MoSn$_{15}$Ge$_{32}$Si$_{16}$ [P$\bar{4}$] / DFT (r2SCAN) / calculated band gap: 0.6 eV
Ba$_2$GdO$_3$I [P4/nmm] / r2SCAN+rVV10 / calculated band gap: 3.5 eV
Ca3Al2O5F2 [I4/mmm] / HSEsol / calculated band gap: 5.5 eV
Ba$_5$Ta$_4$O$_{14}$ [Cmmm] / DFT (r2SCAN) / calculated band gap: 0.0 eV